First-principles data

Crystal & Case & Method & Remark & Initial-state O 1s core-level shift (CLS) from the mean O binding energy in the defect-free film [eV] & O 1s binding energy shift in the initial-state approximation, relative to the same atom without the defect [eV] \\
\hline
underdense amorphous InGaZnO4 of density 5.24 g/cm³ & O atom (bonded to 1 In, 1 Ga and 1 Zn; 3.17 Å from the defect) at interstitial H (charge -1; as H on metal; nearest metals Ga at 1.5 Å, Ga at 2.8 Å, Zn at 3.0 Å, Ga at 3.1 Å and Zn at 3.7 Å) & r²SCAN & not checked against measurements; a learned potential made the glass; usually not the lowest form at this charge; without the cell's charged background, about 0.2 eV higher per unit of positive charge; with the core hole its sign may differ & -0.48 & -0.06 \\